* VTe₂I₂ in C2/m, No. 12: r2SCAN+D4 B_0 17 GPa
* CsCl-type LiPd: r2SCAN B_0 82 GPa
* B2 IrAl in Pm3̄m, No. 221: r2SCAN B_0 253 GPa
* PbO₂ in Pnma, No. 62: r2SCAN B_0 111 GPa; vs lab value: bulk modulus 225 GPa (PbCl2 type)
* ilmenite-type ZnTiO₃ in R3̄, No. 148: r2SCAN+rVV10 B_0 200 GPa
* LiCu in Fd-3m: r2SCAN B_0 61 GPa
* Zr₂CoP in P2₁/m, No. 11: r2SCAN+rVV10 B_0 153 GPa
* CuGa₅Se₈ in P4̄2m, No. 111: r2SCAN B_0 46 GPa
* Hg₇Cd₂₄RhTe₃₂ in P4̄3m, No. 215: r2SCAN+rVV10 B_0 43 GPa
* TaNb₂Te₆ in C2/m, No. 12: r2SCAN+rVV10 B_0 42 GPa
* ScReAl in Cmcm, No. 63: r2SCAN B_0 153 GPa
* Zr₅Si₂Bi₂ in Cmce, No. 64: r2SCAN B_0 108 GPa
* Ti5Al2Sn in I4/mmm: PBEsol B_0 122 GPa
* EuRuIn₅ in P4/mmm, No. 123: r2SCAN B_0 68 GPa
* Cr₃CN in Cmcm, No. 63: r2SCAN B_0 180 GPa
* Mg₂V₂O₇ in P1̄, No. 2: r2SCAN B_0 88 GPa